DFT results

We ran r²SCAN on MgHgCdS3 [Imm2] (remark: without LO-TO splitting) and found that its highest zone-center phonon is 346 cm-1.

When Pb2Fe2OS2F2 [I4/mmm] (at 6 GPa) is calculated with PET-OMat-S (machine-learned potential) (remark: without LO-TO splitting), the highest zone-center phonon is 576 cm-1.

We ran r²SCAN on CaCd2Zn2Te5 [R3m] (remark: without LO-TO splitting) and found that its highest zone-center phonon is 232 cm-1.

We ran PET-OMat-S (machine-learned potential) on MgBiSe2Br [C2/m] (remark: without LO-TO splitting) and found that its highest zone-center phonon is 264 cm-1.

When Rb2SrMgBi2 [P-4m2] is calculated with GGA-PBEsol (remark: without LO-TO splitting), the highest zone-center phonon is 177 cm-1.

When ZrTaW8 [P-1] is calculated with EAM (force field) (remark: without LO-TO splitting), the highest zone-center phonon is 259 cm-1.

We ran r²SCAN on CsCl-type LaIn [Pm-3m] (remark: without LO-TO splitting) and found that its highest zone-center phonon is 100 cm-1.

When rhombohedral ZnIn2S4 [R3m] is calculated with PET-OMAD-S+D3(BJ) (machine-learned potential) (remark: without LO-TO splitting), the highest zone-center phonon is 368 cm-1.

We ran PET-OMAD-S (machine-learned potential) on Ga4BP4Sb [R3m] (remark: without LO-TO splitting) and found that its highest zone-center phonon is 575 cm-1.

When In2AlP2As [P3m1] ((0001) biaxial strain, ε = -4.5%) is calculated with GGA-PBEsol (remark: without LO-TO splitting), the highest zone-center phonon is 438 cm-1.

We ran MACE-MPA-0 (machine-learned potential) on CuHg2GaTe4 [Cm] (at the lattice parameters of CuHg2InTe4) (remark: without LO-TO splitting) and found that its highest zone-center phonon is 162 cm-1.

We ran GGA-PBEsol on L12 Ni3Pd [Pm-3m] (remark: without LO-TO splitting) and found that its highest zone-center phonon is 276 cm-1.